First-principles data

When Mg₂La₈Ag₄ZnCu (space group P2/m, No. 10) is calculated with DFT-PBEsol (remark: doubtful: the cell and its end members may not have kept one structure), the energy of mixing from MgLa4Ag2Zn and MgLa4Ag2Cu in the R-3m structure is -2.656 meV/atom.